Calculated properties

In-Zn-O in the amorphous phase (In:Zn at. ratio 1:3), In atom (bonded to 6 O at 2.13 to 2.25 Å), defect-free, quenched sample 1 by r²SCAN (remark: such values missed their lab check, which had only other elements; a learned potential made the glass) → ¹¹⁵In C_Q 65 MHz, EFG asymmetry parameter η 0.88
melt-quenched amorphous InGaZnO₄ (quench rate 3 K/ps), In atom (bonded to 6 O; 3.14 Å from the defect) at interstitial H (charge -1; as a hydroxyl; nearest metals Ga at 2.4 Å, Ga at 2.4 Å, In at 2.6 Å, In at 2.7 Å and In at 2.9 Å) by HSE06 on r²SCAN geometries (remark: such values missed their lab check, which had only other elements; a learned potential made the glass; metals trap two of the electrons, and in HSE06 such forms are almost never as stable as charge +1) → ¹¹⁵In C_Q 192 MHz
a-InGaZnO (In:Ga:Zn = 2:1:2), In atom (bonded to 5 O; 3.86 Å from the defect) at an O vacancy (charge +2; the missing O was bonded to 2 In, 1 Ga and 1 Zn; nearest metals Zn at 1.9 Å, Ga at 2.0 Å, In at 2.4 Å, In at 2.6 Å and Ga at 3.3 Å) by LAK on r²SCAN geometries (remark: such values missed their lab check, which had only other elements; a learned potential made the glass) → ¹¹⁵In C_Q 252 MHz
amorphous In-Ga-Zn oxide (In:Ga:Zn = 1:1:2), In atom (bonded to 5 O; 2.95 Å from the defect) at interstitial H (charge -1; as H on metal; nearest metals Ga at 1.6 Å, Zn at 1.9 Å, Zn at 2.3 Å, In at 3.0 Å and Zn at 3.2 Å) by HSE06 on r²SCAN geometries (remark: such values missed their lab check, which had only other elements; a learned potential made the glass; usually not the lowest form at this charge; includes a lasting rearrangement of the glass) → ¹¹⁵In C_Q -137 MHz
glassy In₂O₃, In atom (bonded to 6 O at 2.13 to 2.29 Å) (the lower in coupling of 2 such), defect-free, quenched sample 4 by LAK on r²SCAN geometries (remark: such values missed their lab check, which had only other elements; a learned potential made the glass) → ¹¹⁵In C_Q 128 MHz
In-Ga-O in the amorphous phase (In:Ga at. ratio 1:1), In atom (bonded to 7 O; to 6 O without the defect; 3.15 Å from the defect) at an O vacancy holding one H (charge +1; as H on metal; the missing O was bonded to 2 In and 2 Ga; nearest metals In at 2.2 Å, Ga at 2.4 Å, Ga at 2.4 Å, In at 2.8 Å and Ga at 3.4 Å) by LAK on r²SCAN geometries (remark: such values missed their lab check, which had only other elements; a learned potential made the glass) → ¹¹⁵In C_Q -227 MHz
In-Ga-O in the amorphous phase (In:Ga at. ratio 3:1), In atom (bonded to 5 O and 1 H; to 6 O without the defect; 2.00 Å from the defect) at an O vacancy holding two H (charge +2; as one H on metal and a hydroxyl; the missing O was bonded to 3 In; nearest metals In at 1.8 Å, In at 2.2 Å, In at 2.3 Å, In at 3.7 Å and In at 3.7 Å) by LAK on r²SCAN geometries (remark: such values missed their lab check, which had only other elements; a learned potential made the glass) → ¹¹⁵In C_Q 136 MHz
amorphous In-Ga-Zn oxide (In:Ga:Zn = 3:1:2), In atom (bonded to 6 O at 2.07 to 2.37 Å), defect-free, quenched sample 1 by r²SCAN with semicore states (remark: such values missed their lab check, which had only other elements; a learned potential made the glass) → ¹¹⁵In C_Q 232 MHz
a-InGaZnO (In:Ga:Zn = 4:2:3), In atom (bonded to 6 O at 2.08 to 2.26 Å), defect-free, quenched sample 4 by HSE06 on r²SCAN geometries (remark: such values missed their lab check, which had only other elements; a learned potential made the glass) → ¹¹⁵In C_Q -164 MHz
a-InGaZnO (In:Ga:Zn = 5:1:3), In atom (bonded to 7 O; to 6 O without the defect; 3.91 Å from the defect) at an O vacancy holding one H (charge -1; as H on metal; the missing O was bonded to 3 In and 1 Zn; nearest metals In at 1.7 Å, Zn at 2.1 Å, In at 2.5 Å, In at 2.6 Å and In at 3.4 Å) by r²SCAN (remark: such values missed their lab check, which had only other elements; a learned potential made the glass; it may ionize in a larger cell; metals trap two of the electrons, and in HSE06 such forms are almost never as stable as charge +1) → ¹¹⁵In C_Q 149 MHz, EFG asymmetry parameter η 0.12
a-InGaZnO (In:Ga:Zn = 2:2:1), In atom (bonded to 6 O at 2.11 to 2.54 Å), defect-free, quenched sample 3 by LAK on r²SCAN geometries (remark: such values missed their lab check, which had only other elements; a learned potential made the glass) → ¹¹⁵In C_Q -114 MHz
a-InGaZnO (In:Ga:Zn = 3:2:1), In atom (bonded to 5 O; 3.96 Å from the defect) at an O vacancy (charge +2; the missing O was bonded to 2 In and 1 Ga; nearest metals In at 2.2 Å, Ga at 2.3 Å, In at 2.6 Å, In at 3.0 Å and Ga at 3.4 Å) by LAK on r²SCAN geometries (remark: such values missed their lab check, which had only other elements; a learned potential made the glass) → ¹¹⁵In C_Q 229 MHz